{"compound": "reaction Ir(EtCp)(cod)* → Ir(EtCp)* + cod* on Ir(211) precovered with 7.7 O per nm²", "system": "1.82 nm² cell, cod: 1,5-cyclooctadiene", "method": "harmonic transition-state theory on rev-vdW-DF2", "remark": "this method missed its lab check on clean surfaces' barriers; may be too fast, as any rise to the separated fragments isn't counted", "log10 of the forward rate coefficient in s⁻¹ at 200 °C": -1.1, "log10 of the forward rate coefficient in s⁻¹ at 300 °C": 1.6, "log10 of the forward rate coefficient in s⁻¹ at 400 °C": 3.4}